Calculated properties

With HSE06, we obtain for F on O's site next to Ga on Zr's site in monoclinic ZrO2 (space group P21/c) (charge +1, spin 1/2, on the O site with 3 Zr at a mean 2.09 Å, about C1 symmetry, nucleus: Zr with 7 O at 2.04 to 2.33 Å, 2.33 Å from the atom with the most spin) (remark: a lower, rearranged state exists) a quadrupole coupling eQVzz/h of ⁹¹Zr of -38.2 MHz, a field-gradient asymmetry η of 0.37, a net spin on the atom (in its Voronoi cell) of -0.010 electrons, a net s spin on the atom (in its PAW sphere) of -0.002 electrons, a net p spin on the atom (in its PAW sphere) of -0.001 electrons and a net d spin on the atom (in its PAW sphere) of -0.007 electrons.

With r²SCAN on HSE06 geometries, we obtain for C on O's site next to Ti on Hf's site in HfZrO4 (space group Pc) (polar orthorhombic phase, Hf and Zr in alternate (001) planes, charge +1, spin 1/2, on the O site with 2 Hf and 1 Zr at a mean 2.11 Å, about C1 symmetry, nucleus: Zr with 6 O at 2.03 to 2.28 Å and 1 C at 2.59 Å, 2.59 Å from the atom with the most spin) (remark: not checked against measurements; this charge is never the stable one) a quadrupole coupling eQVzz/h of ⁹¹Zr of -52.3 MHz.